DFT results

We ran LDA on monoclinic ordered Sc₀.₅In₀.₅N (C2/m) and found that its calculated lowest direct band-gap energy E_dir is 1.367 eV.
When AlAs(110) surface (t_film = 16.2 Å) is calculated with PET-OMat-S (machine-learned potential), the γ_surf is 0.71 J/m^2.
We ran r2SCAN on orthorhombic Al₉NbTaTi (Fmm2) and found that its density of electronic states g(E) within roughly 0.4 eV on either side of the Fermi level is 0.252 states/eV per atom.
We ran LDA on orthorhombic ordered Ge₀.₁₂₅Si₀.₈₇₅(010) surface (Cmm2) (slab thickness 9.5 Å, H-passivated) and found that its CBM depth below vacuum is 4.05 eV.
We ran r2SCAN on a neutral germanium-site vacancy in tetragonal C₃GeSi₄ (P-4m2) (periodic cell with 32 atoms) and found that its density of electronic states g(E) within roughly 0.4 eV on either side of the Fermi level is 0.126 states/eV per atom.
When tetragonal AlCdCuMn(110) surface (P4mm) (t_film = 8.0 Å) is calculated with MACE-MPA-0 (machine-learned potential), the γ_surf is 1.15 J/m^2.
When a neutral hafnium-site vacancy (next to 6 N) in rhombohedral C₃Hf₅N₂ (R-3m) (relative to the pure elements, supercell of 30 atoms) is calculated with PBE (remark: doubtful: it relaxed to a cell whose proportions differ from the given one's by over 8%), the formation energy E_f is 2.55 eV.
When orthorhombic O₄TaV (Pmma) is calculated with MACE-MPA-0 (machine-learned potential), the max. Γ phonon freq. (computed cell) is 972.5 1/cm.
We ran PBE on a neutral rubidium-site vacancy in antifluorite Rb₂S (Fm-3m) (periodic cell with 24 atoms) and found that its average displacement of first-nearest-neighbor atoms away from the defect site is 0.136 Å and its maximum host-atom displacement Δr_max is 0.224 Å.
When a (001)-oriented slab of Al₃As₂Y₂ (film thickness ~14 Å, plane indexed on the ordered lattice, Sb replacing the outermost As atoms) is calculated with PBEsol, the work function is 4.00 eV.
When a neutral N vacancy in TaWCN (Pmm2) (32-atom cell, from the pure elements) is calculated with PBE, the formation energy E_f is 3.86 eV.
When the (11-20) surface of wurtzite CdS (P63mc) (10.5 Å film) is calculated with PBE+D3 (remark: doubtful: it includes the strain energy of another functional's geometry), the γ_surf is 0.51 J/m^2.
When a neutral Si vacancy (site 1 of 2) in Si3GeO8 (C2) (24-atom cell) is calculated with r2SCAN, the average displacement of first-nearest-neighbor atoms away from the defect site is -0.241 Å.
We ran PBEsol on trigonal Cd₃Mg₂Te₆Zn (P31m) (remark: doubtful) and found that its static εr is 10.0.
When a nanosheet of monoclinic AlCl₃ (C2/m) (1-layer slab) is calculated with LDA, the ionisation energy is 7.75 eV.
When trigonal ordered PtTe₁.₂₅S₀.₇₅ (P3m1) is calculated with r2SCAN+D3(BJ), the volumetric mass density is 9.418 g/cc, the mean distance to the closest neighbouring atom is 2.552 Å, the lattice constant a is 7.735 Å, the lattice constant c is 5.153 Å, the average nearest-neighbor distance around S (CN = 3) is 2.492 Å and the average nearest-neighbor distance around Te (CN = 3) is 2.653 Å.
When a nanosheet of S₂Ta is calculated with BLYP, the work function is 5.69 eV.
We ran PBEsol on rhombohedral ordered PbS₀.₅Se₀.₅(11-20) surface (R-3m) (t_film = 8.5 Å) and found that its ionisation energy is 4.66 eV.
We ran r2SCAN on tetragonal BiPb(110) surface (P4/mmm) (t_film = 12.5 Å) (remark: doubtful: the k-mesh, or the interpolation on it, may be too coarse) and found that its density of electronic states g(E) within roughly 0.2 eV on either side of the Fermi level is 0.588 states/eV per atom.
When cubic BiIn(110) surface (F-43m) (t_film = 14.5 Å) is calculated with PBE, the work function is 4.13 eV.
We ran PET-MAD-S 1.6+D3(BJ) (machine-learned potential) on monoclinic Bi₄Sb₂Te₉ (C2/m) and found that its minimum optical phonon frequency ω_min at the Γ point (imaginary modes negative) is 34.22 1/cm.
When Sc2TaNbO8 (Cm) is calculated with RPBE, the calculated band gap is 3.41 eV.
We ran PBEsol on rhombohedral Ba₂ClP(11-20) surface (R-3m) (t_film = 11.4 Å) (remark: doubtful: it includes the strain energy of another functional's geometry) and found that its γ_surf is 0.64 J/m^2.
When monoclinic ordered W₀.₆Mo₀.₄(100) surface (C2/m) (t_film = 6.5 Å) is calculated with PBEsol, the work function is 4.45 eV.
We ran PBEsol on the (100) surface of Fe3PtNi2 (C2/m) (11.5 Å film) and found that its magnetic moment per atom is 1.65 μ_B/atom.
We ran PBE0 on rhombohedral ordered CdSe₀.₅Te₀.₅ (R3m) and found that its calculated widest DOS gap near the Fermi level EF is 1.963 eV and its calculated gap between the highest occupied and lowest unoccupied levels is 1.963 eV.
When arsenic substituting for sulfur in orthorhombic ISSb (Pnma) (site fraction 1/8) is calculated with MACE-MPA-0+D3(BJ) (machine-learned potential), the substitution energy is 1.42 eV.
We ran PET-OMat-S (machine-learned potential) on hexagonal AuGeLu(11-20) surface (P6₃mc) (t_film = 8.9 Å) and found that its γ_surf is 1.17 J/m^2.
We ran PBE on zinc blende BP(110) surface (t_film = 11.2 Å) and found that its ionisation energy is 5.53 eV.
When a neutral oxygen-site vacancy in matlockite-type ClOSm (relative to the pure elements, supercell of 24 atoms) is calculated with PBEsol, the formation energy E_f is 2.88 eV.
When trigonal AlGaIn₄N₆ (P3m1) is calculated with PET-OMat-S (machine-learned potential), the formation energy from the elements is -0.22 eV atom⁻¹.
When a nanosheet of monoclinic Bi₄SSb₂Te₈ (C2/m) (2-layer) is calculated with HSE06, the CBM depth below vacuum is 4.43 eV.